When the barium tin sulfide BaSnS2 (space group C2/c, No. 15) is calculated with DFT-PBEsol, the net magnetic moment μ is 0.0 μ_B/atom.
When the copper rhenium oxide CuReO4 (space group Cmcm, No. 63) is calculated with r²SCAN+U+rVV10, the net magnetic moment μ is 0.0 μ_B/atom.
We ran DFT-r2SCAN on Co15 Ge2 Si3 (space group P4/mmm, No. 123) (remark: the magnetic order is undecided) and found that its net magnetic moment μ is 1.3 μ_B/atom.
When C4 Hf9 N6 (space group Cmcm, No. 63) is calculated with DFT-r2SCAN, the net magnetic moment μ is 0.0 μ_B/atom.
We ran DFT-r2SCAN on Ni5Nb3O12 (space group R3) and found that its net magnetic moment μ is 0.2 μ_B/atom.
We ran DFT-r2SCAN on the rubidium cadmium arsenide RbCdAs (space group P213, No. 198) and found that its net magnetic moment μ is 0.0 μ_B/atom.
When Hf5 S18 Sb3 Ta1 Tl2 (space group P321, No. 150) is calculated with DFT-r2SCAN, the net magnetic moment μ is 0.0 μ_B/atom.
We ran DFT-r2SCAN on Ta4HgBi2 (space group I4/mmm) and found that its net magnetic moment μ is 0.0 μ_B/atom.